{"formula": "Cl2 on the bare NiAl(110) surface", "case": "coverage 1.08 per nm², reacted: split into 2 × Cl (on Al and Ni), 1 Cl-Cl bond opened", "xc": "r2SCAN+rVV10", "nonlocal dispersion term of the adsorption energy [eV]": -0.27}
{"formula": "HCl on the bare TiN(100) surface", "case": "coverage 0.86 per nm², reacted: split into Cl (on Ti) and H (on Ti), 1 Cl-H bond opened", "xc": "r2SCAN+rVV10", "nonlocal dispersion term of the adsorption energy [eV]": -0.14}
{"formula": "Cl2 on unpassivated, bare Mo(110)", "case": "coverage 0.89 per nm², reacted: split into 2 × Cl (on Mo), 1 Cl-Cl bond opened", "xc": "r2SCAN+rVV10", "nonlocal dispersion term of the adsorption energy [eV]": -0.33}
{"formula": "atomic F adsorbed on GaN(10-10), with one F on each top Ga and one H on each top N", "case": "coverage 1.01 per nm²", "xc": "r2SCAN+rVV10", "remark": "the program warned about an electronic state; a self-trapped state could be lower; the gap nearly closes, so it's sensitive to the cell and method", "nonlocal dispersion term of the adsorption energy [eV]": -0.10, "zero-point energy change on adsorption [eV]": 0.06, "highest harmonic wavenumber of the adsorbate [cm-1]": 595}
{"formula": "Br2 on the bare RuAl(110) surface", "case": "coverage 1.00 per nm², reacted: split into 2 × Br (on Ru), 1 Br-Br bond opened", "xc": "r2SCAN+rVV10", "nonlocal dispersion term of the adsorption energy [eV]": -0.36}
{"formula": "Si2H6 on a (2×2)-O overlayer at hcp hollows on Ru(0001), θ_O = 1/4 ML", "case": "coverage 0.99 per nm², reacted: split into 2 × SiH2 (on O and Ru) and 2 × H (on Ru), 2 Si-H and 1 Si-Si bonds opened", "xc": "r2SCAN+rVV10", "nonlocal dispersion term of the adsorption energy [eV]": -0.57}
{"formula": "1,3-dimethylimidazol-2-ylidene adsorbed on α-cristobalite SiO2(101) with 4.9 single silanols per nm²", "case": "coverage 0.61 per nm², reacted: C5H9N2 (with H from the surface, unbound)", "xc": "r2SCAN+rVV10", "nonlocal dispersion term of the adsorption energy [eV]": -0.38}
{"formula": "ZnEt2 adsorbed on bare Pt(111)", "case": "coverage 0.94 per nm², reacted: split into ZnC2H5 (on Pt) and C2H5 (on Pt), 1 Zn-C bond opened", "xc": "r2SCAN+rVV10", "nonlocal dispersion term of the adsorption energy [eV]": -0.60}
{"formula": "H* on β-Si3N4(0001) covered with 6.0 NH2 and 6.0 NH per nm²", "case": "adsorbate loading of 0.67 per nm²", "xc": "r2SCAN+rVV10", "remark": "a self-trapped state could be lower", "nonlocal dispersion term of the adsorption energy [eV]": -0.11, "zero-point energy change on adsorption [eV]": 0.32, "highest harmonic wavenumber of the adsorbate [cm-1]": 3015}
{"formula": "InCl3 on unpassivated, bare W(110)", "case": "coverage 0.88 per nm², reacted: split into In (on W) and 3 × Cl (on W), 3 In-Cl bonds opened", "xc": "r2SCAN+rVV10", "nonlocal dispersion term of the adsorption energy [eV]": -0.78}
{"formula": "FNO on unpassivated, bare Cu(111)", "case": "coverage 1.14 per nm², reacted: split into F (on Cu) and NO (on Cu), 1 F-N bond opened", "xc": "r2SCAN+rVV10", "nonlocal dispersion term of the adsorption energy [eV]": -0.23}
{"formula": "HCl on an AlN(10-10) slab terminated by one OH per top Al atom and one H per top N atom", "case": "coverage 1.08 per nm², reacted: split into Cl (unbound) and H (on O), 1 Cl-H bond opened", "xc": "r2SCAN+rVV10", "remark": "the surface is metastable, as it has a lower form", "nonlocal dispersion term of the adsorption energy [eV]": -0.16}